First-principles data

fcc In
functional: DFT (PBEsol)
remark: doubtful: it includes the strain energy of another functional's geometry
total energy with respect to the body-centered cubic phase: -14.33 meV per atom

hexagonal close-packed Mo
functional: PET-MAD-S 1.6 (machine-learned potential)
total energy with respect to the body-centered cubic phase: 502.6 meV per atom

Ta (space group Pm-3n)
functional: DFT (PBEsol)
remark: doubtful: it includes the strain energy of another functional's geometry
total energy with respect to the body-centered cubic phase: 45.33 meV per atom

hcp Fe
functional: DFT-LDA
remark: doubtful
total energy with respect to the body-centered cubic phase: -184.2 meV per atom

Cs (space group Fm-3m)
functional: PET-OMat-S (machine-learned potential)
total energy with respect to the body-centered cubic phase: -6.97 meV per atom

fcc Cr
functional: PET-OMat-S (machine-learned potential)
total energy with respect to the body-centered cubic phase: 388.1 meV per atom